Simulation summary

beta-dialuminium titanium pentaoxide, +2% [001] uniaxial strain, lateral dimensions fixed by HISS => computed minimum direct energy gap 5.803 eV